r²SCAN+rVV10 gives O6Se2Zr (Pa-3) (window: 120 400) an absolute Raman efficiency of the dominant line in the 120–400 cm⁻¹ window of 11.9 10⁻⁹ per cm and steradian, a total Raman scattering efficiency in the 120–400 cm⁻¹ range (excluding LO modes) of 32.3 10⁻⁹ per cm and steradian, a peak area of the strongest Raman mode in the 120–400 cm⁻¹ region normalized to the area of the entire spectrum of 2 % and an ω_max(Γ) without LO-TO splitting of 926 cm⁻¹.